First-principles data

| Formula | System | Method | Remark | Result |
|---|---|---|---|---|
| amorphous In-Ga-Zn-O (In:Ga:Zn = 2:2:1) | O atom (bonded to 4 In; 3.34 Å from the defect) at interstitial H (charge -1; as H on metal; nearest metals Zn at 1.6 Å, In at 2.1 Å, Ga at 2.7 Å, In at 2.8 Å and In at 3.3 Å) | DFT-r2SCAN | such values missed their lab check; a learned potential made the glass; usually not the lowest form at this charge; includes a lasting rearrangement of the glass | ¹⁷O QCC (C_Q) -2.59 MHz; quadrupole asymmetry parameter η 0.59 |
| amorphous In-Ga-Zn oxide (In:Ga:Zn = 5:1:3) | O atom (bonded to 3 In; 3.85 Å from the defect) at an O vacancy (charge +2; the missing O was bonded to 3 In; nearest metals In at 2.3 Å, In at 2.6 Å, In at 2.6 Å, Zn at 2.9 Å and In at 2.9 Å) | LAK on r2SCAN geometries | such values missed their lab check; a learned potential made the glass | ¹⁷O QCC (C_Q) 5.93 MHz |